DFT (r2SCAN) gives MgIr2O6 [P321] a states at the Fermi level per eV per atom of its element (Ir 5d) of 0.99 and a states at the Fermi level per eV per atom of its element (O 2p) of 0.35.
DFT (r2SCAN) gives InTiSe2 [R3m] a states at the Fermi level per eV per atom of its element (In 5s) of 0.086, a states at the Fermi level per eV per atom of its element (In 5p) of 0.55, a states at the Fermi level per eV per atom of its element (Ti 3d) of 1.36 and a states at the Fermi level per eV per atom of its element (Se 4p) of 0.10.
DFT (r2SCAN) predicts that Sc4Pt3 [R-3m] has a states at the Fermi level per eV per atom of its element (Sc 3d) of 0.46 and a states at the Fermi level per eV per atom of its element (Pt 5d) of 0.19.
DFT (r2SCAN) gives NiAuGe2 [P-3m1, no. 164] a states at the Fermi level per eV per atom of its element (Ni 3d) of 0.51, a states at the Fermi level per eV per atom of its element (Au 5d) of 0.16, a states at the Fermi level per eV per atom of its element (Ge 4s) of 0.067 and a states at the Fermi level per eV per atom of its element (Ge 4p) of 0.37.
DFT (r2SCAN) predicts that Hf2FeCoPt2Al2 [P-4m2, no. 115] has a states at the Fermi level per eV per atom of its element (Hf 5d) of 0.34, a states at the Fermi level per eV per atom of its element (Fe 3d) of 0.58, a states at the Fermi level per eV per atom of its element (Co 3d) of 0.14, a states at the Fermi level per eV per atom of its element (Pt 5d) of 0.18 and a states at the Fermi level per eV per atom of its element (Al 3p) of 0.17.
r2SCAN+U gives CaLa2Mn3O9 [P-3c1] a states at the Fermi level per eV per atom of its element (Ca 3d) of 0.004, a states at the Fermi level per eV per atom of its element (La 5d) of 0.005, a states at the Fermi level per eV per atom of its element (La 4f) of 0.002, a states at the Fermi level per eV per atom of its element (Mn 3d) of 0.24 and a states at the Fermi level per eV per atom of its element (O 2p) of 0.057.
DFT (r2SCAN) gives Pd4Pt5Ag2 [C2/m, no. 12] a states at the Fermi level per eV per atom of its element (Pd 4d) of 1.22, a states at the Fermi level per eV per atom of its element (Pt 5d) of 1.28 and a states at the Fermi level per eV per atom of its element (Ag 4d) of 0.12.
DFT (r2SCAN) gives ZrPd5Au6 [Cmmm, no. 65] a states at the Fermi level per eV per atom of its element (Zr 4d) of 0.63, a states at the Fermi level per eV per atom of its element (Pd 4d) of 0.38 and a states at the Fermi level per eV per atom of its element (Au 5d) of 0.12.